Simulation summary

| Crystal | Space group | System | Method | Remark | a_iso(⁹¹Zr) [MHz] |
|---|---|---|---|---|---|
| monoclinic ZrO2 | P21/c | Fe on Zr's site, charge -2, spin 2, about C1 symmetry, nucleus: Zr with 7 O at 1.96 to 2.34 Å, 3.87 Å from the atom with the most spin | r2SCAN on HSE06 geometries | hardly checked against measurements for such a metal; the isotropic part is numerically unsure by about 3 MHz; the isotropic part lacks core polarization; in a test radical the isotropic part was over 25% off the all-electron value | -1.81 |